First-principles data

Compound, Case, Functional, Remark, Initial-state Ga 1s core-level shift (CLS) from the mean Ga binding energy in the defect-free film [eV], Initial-state gallium 1s core-electron binding energy minus that of the same atom without the defect [eV]
amorphous phase of InGaZnO4 (3 K/ps quench), "Ga atom (neighbours O at 1.81, 1.82 and 1.86 Å; H at 1.61 Å; nearest metal Zn at 2.98 Å; 1.61 Å from the defect) at an O vacancy holding one H (charge +1; as H on metal; the missing O was bonded to 2 Ga and 1 Zn; nearest metals Ga at 1.7 Å, Zn at 1.8 Å, Ga at 2.1 Å, Zn at 3.6 Å and In at 3.6 Å)", r2SCAN meta-GGA, "not checked against measurements; a learned potential made the glass; includes a lasting rearrangement of the glass; without the cell's charged background, about 0.2 eV higher per unit of positive charge; with the core hole its sign may differ", 0.12, 0.49